First-principles data

With GGA-PBEsol, we obtain for a MgGaAs(100) slab (C2) (11.1 Å thin film) an electron affinity of 4.4 eV.
Calculations on the (11-20) surface of InAl3As3Sb (R3m) (10.4 Å film) with WC yield an electron affinity of 4.2 eV.
With r²SCAN, we obtain for the (110) surface of RbSnCl2I (P-1) (4.6 Å film) an electron affinity of 2.2 eV.
Calculations on a 2D sheet of InAlS₂Se (Cmc2₁) (1 layer thick) with HSE12 yield an electron affinity of 4.2 eV.